Simulation summary

## gallium zinc oxide (amorphous, 2 Ga per 1 Zn), Ga atom (bonded to 5 O; 3.98 Å from the defect) at an O vacancy (charge +2; the missing O was bonded to 3 Ga; nearest metals Ga at 2.5 Å, Ga at 3.3 Å, Zn at 3.3 Å, Zn at 3.4 Å and Ga at 3.5 Å)
HSE06 on r²SCAN geometries results
remark: such values missed their lab check; a learned potential made the glass; includes a lasting rearrangement of the glass
nuclear quadrupole coupling constant C_Q of ⁷¹Ga: 21.5 MHz

## zinc(II) oxide (ZnO), Ag_Zn–Li_Zn complex, ground-state configuration in each charge state
DFT-HSE06 results
remark: it may have changed its form; not checked against measurements
strain-induced shift in formation energy under +2% in-plane biaxial strain on (001), q = -1, EF = E_VBM: -148 meV

## a-InGaZnO (In:Ga:Zn = 2:3:1), O atom (neighbours Ga at 1.84 Å (which has 5 O), Zn at 1.97 Å (4 O), In at 2.06 Å (5 O)), pristine, quenched model 8, 1 eV broadening, energies calibrated against the measured ZnO peak
LAK with a full core hole on r²SCAN geometries results
remark: not checked against measurements; a learned potential made the glass
O K-edge absorption intensity at the top of peak 1 of 3 (as a cross section): 1.06 Mb
σ_peak (O K-edge, 2nd of 3 peaks): 0.40 Mb
O K-edge NEXAFS cross section at the 3rd of 3 maxima: 0.44 Mb

## gas-phase dissociation ZrCpBr2 → ZrCpBr + Br
CCSD(T)//ωB97X-D3(BJ) results
remark: not checked against measurements
BDE(0 K): 4.48 eV

## polar orthorhombic (Pca21) HfO2 with Ca on 3.12% of the cation sites and Mo on 3.12% of the cation sites, stress-free, one quasi-random Hf30CaMoO64 cell, uniform polarization reversal through the tetragonal structure
r²SCAN+rVV10 results
average displacement of the anions with respect to the cations: 0.568 Å
path-averaged dynamical charge of the anion: -1.95 e

## near-interface Si-O bond in HfO2/SiO2 on Si0.75Ge0.25(001) strained to the Si lattice, 1.7 Å into the amorphous SiO2 from interface 1, the upper (001) face of Si0.75Ge0.25 against SiO2, total charge 0, reaction: among the atoms of Si-O + H2O, a step that breaks Hf-O and O-H and forms O-H and Si-O
DFT-r2SCAN results
remark: one path at one site in one model; an end point may not be fully relaxed; not checked against measurements
initial-state energy relative to the isolated neutral site and gas-phase H2O: -1.64 eV
ΔEFS vs. neutral site + H2O(g): 0.75 eV

## low-density a-InGaZnO4 model with ρ = 5.53 g·cm⁻³, O atom (neighbours In at 2.15 Å (which has 5 O), In at 2.21 Å (5 O), In at 2.28 Å (5 O), In at 2.28 Å (5 O)), pristine, quenched model 8, 1 eV broadening, energies calibrated against the measured ZnO peak
LAK with a full core hole on r²SCAN geometries results
remark: not checked against measurements; a learned potential made the glass
O K-edge absorption intensity at the top of peak 1 of 3 (as a cross section): 0.86 Mb
σ_peak (O K-edge, 2nd of 3 peaks): 0.75 Mb
O K-edge NEXAFS cross section at the 3rd of 3 maxima: 0.48 Mb

## Ni at the metal/ceramic-type coincidence boundary joining Ir(111) to the Si-terminated (111) face of 3C-SiC, areal solute density 1/0.77 nm⁻², commensurate 4:3 surface cells, θ = 30°, ε(SiC) = 1.9%, 1.9%
DFT-r2SCAN results
remark: this method missed its lab check; an idealized interface, with no sites tried inside the SiC; the conductor would break within itself first
Rice-Wang embrittlement energy per solute atom, signed negative for embrittlers and positive for cohesion enhancers, solute ending up on the Ir fracture surface: 0.06 eV
work of separation with solute minus that without, per area (solute on the Ir side of the fracture): 0.01 J m-2

## aluminum nitride (AlN), Ga_Al–V_Al complex, charge 0, spin 3/2, about Cs symmetry, nucleus: Al with 4 N at 1.86 to 1.89 Å, 3.76 Å from the atom with the most spin, mean of 2 alike
DFT-HSE06 results
e²qQ/h of ²⁷Al: -2.56 MHz
EFG asymmetry parameter η: 0.57
Voronoi spin population of the atom: 0.000 electrons
spin-up minus spin-down s occupation in the atom's PAW sphere: -0.003 electrons
site-projected net spin of p character (PAW sphere): -0.004 electrons
d-projected spin magnetization within the atom's PAW sphere: 0.004 electrons

## isolated Zr atom on substrate-free 1T-PtS2 single layer with a cross-layer S vacancy pair on nearest-neighbour top and bottom sites
r²SCAN+rVV10 results
remark: not checked against measurements; may not be converged; the empty opening is metastable; a trap on the path costs more to leave; leaving the opening costs more
ΔE‡ for passage through the sheet, relative to the landing site: 0.16 eV

## Si-N cleavage reaction in the SiN_x wet etch by aqueous HF (model cluster SiF3-NHSiH3), with 1 more explicit water and 1 M etchant, adduct-forming associative path
r²SCAN-D4/SMD//B3LYP-D4 results
remark: this method missed its lab check; no saddle was found, so a constrained structure stands in for it
ΔG_TS4 relative to the sum of the isolated reactants (Si-N scission, T = 25 °C): 2.6 kJ mol⁻¹

## gaseous Mg(iPr-amd)2, name: bis(N,N'-diisopropylacetamidinato)magnesium
binary-encounter-Bethe (BEB) theory on G0W0 levels//ωB97X-D3(BJ) results
remark: not checked against measurements
electron energy at the peak of the ionisation cross section: 72 eV

## iridium (Ir) (Fm-3m, #225), cleavage along a (111) plane doped with Rh at Ir sites, 3.91 Rh atoms/nm² (1 per 4 primitive surface cells), charge-neutral supercell, cleaved between atomic layers 2.22 Å apart
PBEsol on rescaled r²SCAN geometries results
remark: not checked against measurements
relaxed W_sep (total for the two surfaces): 5.32 J m-2

## Ge at the coincidence-site interface joining Mo(110) to TiN(001), solute on an Mo site, 3.2 Å from the interface, 0.84 nm²/solute, 12:10 matched surface cells, rotated 26.2°, TiN strained by -1.9%/-4.1%
DFT-r2SCAN results
remark: not checked against measurements; an idealized interface, with no sites tried inside the TiN
solute segregation energy, referenced to a substitutional site in bulk Mo (negative values favour segregation): -0.47 eV

## V_Si–H complex near the interface of HfSiO4 on Si(001), 3.1 Å inside the Si from interface 1, where its top (001) surface meets HfSiO4
TASK results
remark: one site in one model; one charge is only metastable; the defect moves or rebonds away from this site; its rebonding leaves an atom further out short of a bond; its depth differs with its charge; the same calculation in HSE06 missed its lab check
+2/+1 CTL with respect to the VBM of Si: -1.03 eV

## elementary step SiH3CH3* → SiH2CH3* + H* on CoSi(100) (Co/Si termination, CO precoverage 3.4 nm⁻²), 1.17 nm² surface supercell
harmonic transition-state theory on RPBE//rev-vdW-DF2 results
log10(k1/s⁻¹), forward step, T = 200 °C: 10.8
log10(k1/s⁻¹), forward step, T = 300 °C: 11.3
log10(k1/s⁻¹), forward step, T = 400 °C: 11.6
log10 kb (s⁻¹ per site, unit coverages) at 300 °C: 10.0
log10 of the reactive sticking probability at 300 °C, assuming no blocking by the layer: -0.6